Simulation summary

Formula, Case, Functional, Remark, Result
baddeleyite-type HfO₂, "Hf interstitial, net spin 0 μB at charge +2 and 1 μB at charge +1", DD-r2SCAN, -, mass-weighted displacement ΔQ between the charge states (+2/+1) 2.53 amu^½ Å; largest displacement of an atom between the charge states (+2/+1) 0.13 Å
β-Si₃N₄, "Ir interstitial, net spin 1 μB at charge -2 and 0 μB at charge -3, in a metastable form at charge -3", HISS, one charge is never the lowest (negative U), mass-weighted displacement ΔQ between the charge states (-2/-3) 1.06 amu^½ Å; largest displacement of an atom between the charge states (-2/-3) 0.08 Å